Calculated properties

Calculations on tetragonal NbAs(001)/cubic Nb3Al2C(100) with r2SCAN+rVV10 (remark: the work of separation and contact potential missed their lab checks) yield an ideal work of separation (W_sep) of 2.57 J/m2 and a V_CPD of 0.49 eV.
With r2SCAN+rVV10, we obtain for tetragonal CuInSe2(101)/chalcopyrite MgGeAs2(101), coincidence cell 2 an ideal work of adhesion of 0.80 J/m2 and an interfacial dipole of 0.11 eV.
With r2SCAN+rVV10, we obtain for tetragonal Ti5Te4(100)/cubic Sc4C3(110) (remark: this method failed a lab check: work of separation) an ideal work of separation (W_sep) of 1.37 J/m2.
Calculations on C2/m CuAl(10-1) on Cm B4C(010) with r2SCAN+rVV10 (remark: this method failed a lab check: work of separation) yield an ideal work of separation (W_sep) of 3.57 J/m2.